Computed values

| Compound | Symmetry | Case | Functional | Remark | Result |
|---|---|---|---|---|---|
| NbO(AsO4) | P4/n | As vacancy | HSE06 | - | (+3/+2) level relative to the valence band maximum 0.56 eV; (+3/+2) level's depth below the conduction band minimum 4.27 eV; (+2/+1) level relative to the valence band maximum 1.84 eV; (+2/+1) level's depth below the conduction band minimum 3.00 eV; (+1/0) level relative to the valence band maximum 2.31 eV; (+1/0) level's depth below the conduction band minimum 2.52 eV |
| Sr2Al6O11 | Pnnm | (010) surface, ending in 2 Al over O, from the bulk band edges | r²SCAN | - | electron affinity χ 1.73 eV |
| (LaₓGd₁₋ₓ)₂O₃ (x = 0.25) | Ia3̄, #206 | random-alloy phase | HSE06 | - | computed energy gap 5.10 eV |
| rhombohedral aluminium trifluoride | - | Taᵢ | HSE06 | - | (+4/+3) level relative to the valence band maximum 3.16 eV; (+4/+3) level's depth below the conduction band minimum 7.36 eV; (+3/+2) level relative to the valence band maximum 4.72 eV; (+3/+2) level's depth below the conduction band minimum 5.80 eV; (+2/+1) level relative to the valence band maximum 6.12 eV; (+2/+1) level's depth below the conduction band minimum 4.40 eV |
| β-trisilicon tetranitride | - | (P_Si + Oᵢ) complex | HSE06 | the host may rearrange around P_Si–O_i(-3); shallow levels aren't counted | most negative thermodynamically stable charge state -3 e |
| Co₂TaTe₆ | C2/m, #12 | - | r2SCAN+rVV10 | - | computed single-layer band gap 0.00 eV |
| LiSrN | P4₂/mmc, #131 | (100) facet, half a plane of Li₂N termination above Sr₂N, from the bulk band edges | r²SCAN | - | valence band maximum below the vacuum level 2.73 eV |
| o-hafnium(IV) oxide | Pca2₁, #29 | Y_Hf, at the allowed chemical potentials that minimize its formation energy | r2SCAN with HSE06 band edges | - | defect formation energy of the +1 charge state for E_F at the valence band edge 1.72 eV; defect formation energy of the 0 charge state for E_F at the valence band edge 2.06 eV; defect formation energy of the -1 charge state for E_F at the valence band edge 2.86 eV |
| Ni4TiGeO8 | F-43m | (111) surface, ending in half a plane of Ni over 4 O and Ge, from the bulk band edges | r2SCAN+U | - | electron affinity χ 1.78 eV |
| CdAt | P-3m1 | - | r2SCAN+rVV10 | - | area-normalized exfoliation energy 13.2 meV Å⁻²; E_exfoliation 55 meV per atom; exfoliation energy from a more stable stacking 13.6 meV Å⁻² |
| MgCdO₂ | R3̄m, #166 | N_O | r2SCAN with HSE06 band edges | - | spectral width of the emission at T = 300 K (h⁺ capture, initial q = -1) 0.49 eV |
| alpha-aluminum(III) oxide | R3̄c, #167 | (C_Al + Hᵢ) complex | PBE0 | C_Al–H_i(-2) has rearranged away from the named sites | (0/-2) level relative to the valence band maximum 6.05 eV |
| RuMo2Se4 | P-1 | Ru vacancy | r2SCAN with HSE06 band edges | further charges may be stable | (0/-1) level relative to the valence band maximum 0.17 eV; (0/-1) level's depth below the conduction band minimum 0.74 eV; (-1/-2) level relative to the valence band maximum 0.79 eV; (-1/-2) level's depth below the conduction band minimum 0.12 eV |
| MnAl₄ | Cm, #8 | (001) facet, 2 Al termination above Al and, on the other side, 2 Al termination above 2 Al and Mn | r²SCAN | - | mean surface energy γ 1.46 J/m²; average tensile surface stress (τ_11 + τ_22)/2 1.2 N/m |
| ZnGa₃ON₃ | P1, #1 | Mg_Ga, crystallographic site 1a located at 0.15, 0.32, 0.76 | r2SCAN with HSE06 band edges | further charges may be stable | (0/-1) level relative to the valence band maximum 0.37 eV; (0/-1) level's depth below the conduction band minimum 2.24 eV |
| SrIrSi | P4/nmm, #129 | - | r2SCAN+rVV10 | - | shortest Ir–Si bond length 2.39 Å; shortest Sr–Si bond length 3.22 Å |